Calculations on gaseous RhH(PF3)4 (name: hydridotetrakis(trifluorophosphine)rhodium) with ωB97M-V//ωB97X-D3(BJ) yield a P 3p share of the extra electron's orbital in the relaxed anion of 34 %, a Rh 4d share of the extra electron's orbital in the relaxed anion of 19 %, a H 1s share of the extra electron's orbital in the relaxed anion of 15 %, a F 2p share of the extra electron's orbital in the relaxed anion of 12 %, a P 3s share of the extra electron's orbital in the relaxed anion of 10 % and a share of the extra electron's orbital in the relaxed anion that lies outside the free atoms' occupied shells of 9 %.

With r²SCAN+rVV10, we obtain for P42/nmc ZrO2 containing 12.5 cation% Al, 6.25 cation% Ti and compensating vacancies on 3.12% of O sites (σ = 0, single SQS configuration, Zr26Al4Ti2O62) (remark: not checked against measurements) a shortest edge of the pseudocubic cell of 5.037 Å, a middle edge of the pseudocubic cell of 5.055 Å and a longest edge of the pseudocubic cell of 5.206 Å.

With LAK on r²SCAN geometries, we obtain for an In atom (bonded to 5 O; to 6 O without the defect; 2.55 Å from the defect) at an O vacancy (charge 0; the missing O was bonded to 2 In and 1 Ga; nearest metals Ga at 1.6 Å, In at 1.7 Å, In at 2.5 Å, In at 3.5 Å and In at 3.5 Å) in melt-quenched amorphous InGaZnO4 (quench rate 270 K/ps) (remark: such values missed their lab check, which had only other elements; a learned potential made the glass) a quadrupole coupling C_Q of ¹¹⁵In of 272 MHz.

With r²SCAN+rVV10, we obtain for Y/Sb co-substituted rutile TiO2 (1 Y and 1 Sb per 8 f.u., each replacing one Ti) (most stable configuration found, cell and ions fully relaxed, C2/m symmetry) (remark: not checked against measurements) a mean bond length of Ti of 1.933 Å, a shortest bond of Ti of 1.831 Å, an effective coordination number of Ti of 5.3, a largest displacement of Ti from its ideal site of 0.25 Å, a mean bond length of Sb of 1.997 Å and a shortest bond of Sb of 1.976 Å.

Calculations on bis(cyclopentadienyl)ruthenium adsorbed on a full inhibitor layer of acetic acid (bound by AcOH → C2H3O2* + ½ H2; 6.7 per nm²) on bare Cu(111) slab (slab cell with a surface area of 1.48 nm²) with r²SCAN+rVV10 yield a shortest distance from the molecule's H to an inhibitor's H of 2.26 Å, a height of the precursor's Ru above the undisturbed layer's top heavy atom of 3.6 Å and a net Bader charge of the adsorbed molecule of 0.00 e.

Calculations on YCu4Al8 (I4/mmm) (r2SCAN structure) with LAK yield a ballistic conductance per area (across the (001) plane) of 0.444 ×10¹⁵ S/m², a ballistic conductance per area (across the (100) plane) of 0.402 ×10¹⁵ S/m², a ballistic conductance per area (across the (110) plane) of 0.434 ×10¹⁵ S/m², a ballistic conductance per area (across the (101) plane) of 0.431 ×10¹⁵ S/m² and a ballistic conductance per area (across the (111) plane) of 0.428 ×10¹⁵ S/m².

Calculations on La on W's site in WSi2 (I4/mmm) with optB86b-vdW on r²SCAN geometries (remark: not checked against measurements; may not be converged with the cell's size) yield a solution energy (against bulk La and bulk W) of 5.52 eV.

Calculations on aqueous [Sn(C2H8NO)(OH)(H2O)2]²⁺ (seesaw, singlet, ligand bound by 1 alcohol OH, protonated at amine N and coordinated alcohol O; ligand, in any protonation state: ethanolamine) with ωB97M-V/SMD//B3LYP-D4 with 12 explicit outer waters yield a total intrinsic atomic orbital charge on the outer waters of 0.45 e.

Calculations on an adsorbed molybdenum cluster of 5 atoms on single-layer MoTe2 (prior to any reaction with the substrate) with rev-vdW-DF2 (remark: the same calculation in r2SCAN+rVV10 missed its lab check; the flat form isn't level) yield an energy of the heaped or upright form less the flat-lying form of -1.40 eV.

Calculations on a metal with a share of the trapped electrons at an O vacancy (charge 0) in amorphous 1:1:4 indium-gallium-zinc oxide with r²SCAN (remark: such values missed their lab check; a learned potential made the glass; some sites include a lasting rearrangement of the glass) yield a size of the quadrupole coupling C_Q of ⁷¹Ga (mean over 8 sites where that is Ga) of 18.0 MHz, a size of the quadrupole coupling C_Q of ⁷¹Ga (lowest of 8 sites where that is Ga) of 9.5 MHz, a size of the quadrupole coupling C_Q of ⁷¹Ga (highest of 8 sites where that is Ga) of 33.2 MHz and a scatter (1σ) of the size of the quadrupole coupling C_Q of ⁷¹Ga (over 8 sites where that is Ga) of 8.0 MHz.

Calculations on tetragonal (P42/nmc) ZrO2 with Gd on 6.25% of the cation sites, Ce on 3.12% of the cation sites and compensating vacancies on 1.56% of the O sites (stress-free, one quasi-random Zr29Gd2CeO63 cell) with r²SCAN+rVV10 yield a volume per cation site of 34.04 Å³.

With r²SCAN+rVV10, we obtain for a substrate-free HfO2 film with a thickness of 8 cation layers, cut parallel to the (101) plane of the polar Pca21 crystal (c-axis polarization, per 36 Å² cell: 1 extra F⁻ on the positive side, 1 extra H⁺ on the negative side) (remark: not checked against measurements) an effective coordination number in cation layer 7 (counted from the polarization's positive face) of 6.5 and an effective coordination number in cation layer 8 (counted from the polarization's positive face) of 5.1.

Calculations on D019 Al3Y(0001) with 8.0 O atoms per nm², deposited at random and annealed (2 structures sampled and averaged, surface repeat unit of 137 Å²) with PBEsol + Boltzmann transport (remark: the same calculation in r2SCAN missed its lab check on pure metals) yield a diffuseness 1 - p of electron scattering (share of drift momentum lost, 0 if specular) of 0.722 and an added resistivity times thickness per surface of a thick film of 44.00 μΩ cm nm.

With HSE06 ΔSCF, we obtain for a Hf atom (bonded to 6 O at 2.07 to 2.32 Å; 1.9 Å from the defect's centre; 1.4 Å into the orthorhombic Hf0.5Zr0.5O2 from the interface) at an O vacancy (charge 0; 0.4 Å into the orthorhombic Hf0.5Zr0.5O2 from the interface) in a stack of orthorhombic-phase (100) Hf0.5Zr0.5O2 on top of a-SiO2 (remark: atoms' shifts narrowly missed their lab check; one small model of the interface; the alloy is an ordered stand-in; the frozen core made Hf's shifts 21% too large in test molecules) a core-level Hf 4f binding-energy shift (relative to the same atom without the defect) of -0.69 eV.

With rev-vdW-DF2, we obtain for the reaction IrH(PF3)4(g) + 1/16 chd(g) → Ir(s) + 4 PF3(g) + 3/8 CH4(g) (chd: 1,3-cyclohexadiene) (remark: this method missed its lab check, putting depositions too far uphill) an electronic reaction energy of 1.59 eV, a reaction free energy with each gas at 1 bar (200 °C) of -1.13 eV, a reaction free energy with each gas at 1 bar (300 °C) of -1.65 eV and a reaction free energy with each gas at 1 bar (400 °C) of -2.17 eV.

With r²SCAN-D4//ωB97X-D3(BJ), we obtain for the process e⁻ + SnF4(AsH3) → SnF4⁻ + AsH3 (DEA, gas phase) (remark: not checked against measurements) a thermochemical threshold energy at 0 K of -2.07 eV.